First-principles data

DFT (r2SCAN) gives cobalt interstitial in amorphous GeSe (charge +2, mean over cells' lowest sites) (remark: this method missed its lab check; a learned potential made the glass) a first-neighbour distance of the Co atom of 2.29 Å. DFT (r2SCAN) gives cobalt interstitial in amorphous ZrSiO₄ (charge 0, mean over cells' lowest sites) (remark: this method missed its lab check; a learned potential made the glass; charge or spin leaves the guest in some cells) a first-neighbour distance of the Co atom of 1.89 Å. DFT (r2SCAN) predicts that cobalt interstitial in amorphous Sc₂O₃ (charge +1, mean over cells' lowest sites) (remark: this method missed its lab check; a learned potential made the glass) has a first-neighbour distance of the Co atom of 1.93 Å.